Calculated properties

At the DFT (PBE) level, orthorhombic B6Be11Si2 (C222, No. 21) shows a formation energy of 0.01 eV/atom.

At the DFT (r2SCAN) level, trigonal Li2PbF6 (lithium hexafluoroplumbate) (P-31m, No. 162) shows a formation energy of -2.64 eV/atom.

According to DFT (r2SCAN), tetragonal C2CoFeSc2 (P4_2/mcm, No. 132) has a net magnetic moment of 0.00 μB/atom.

At the DFT (PBE) level, orthorhombic Mo5PSi2 (Fmmm, No. 69) shows a formation energy of -0.40 eV/atom.